## gaseous NbF5(py), name: pentafluoro(pyridine)niobium
ωB97M-V//ωB97X-D3(BJ) results
C(2p) character of the hole left by vertical ionisation: 97 %
rms radius of the hole orbital for vertical ionization: 1.7 Å

## gaseous Ge(MeCp)2, name: bis(methylcyclopentadienyl)germanium
ωB97M-V//ωB97X-D3(BJ) results
C(2p) character of the hole left by vertical ionisation: 95 %
rms radius of the hole orbital for vertical ionization: 2.7 Å